Calculated properties

low quartz (SiO2), N–N defect pair (N_O–N_O), charge -1, spin 1/2, about C1 symmetry, nucleus: Si with 3 O at 1.63 Å and 1 N at 1.67 Å, 1.67 Å from the atom with the most spin
functional: r2SCAN on HSE06 geometries
remark: HSE06, which gave the structure, may spread the hole too far
net spin on the atom (in its Voronoi cell): 0.012 electrons

4H-SiC, Cu replacing Si, 4H polytype, charge 0, spin 3/2, on the hexagonal site of Si, about C3v symmetry, nucleus: Si with 4 C at 1.86 to 1.89 Å, 3.09 Å from the atom with the most spin, mean of 6 alike
functional: r2SCAN on HSE06 geometries
net spin on the atom (in its Voronoi cell): 0.011 electrons